DFT results

freestanding (1̄01)-oriented monoclinic HfO₂ (P21/c) thin film with a thickness of 10 cation layers, unpassivated
functional: r²SCAN+rVV10
remark: not checked against measurements
surface excess stress parallel to the cell edge of length 5.18 Å (positive values indicate tension): -2.19 N/m
in-plane surface stress normal to the 5.18 Å lattice vector (positive = tensile): 5.50 N/m
absolute shear surface stress along the 5.18 Å lattice vector: 0.01 N/m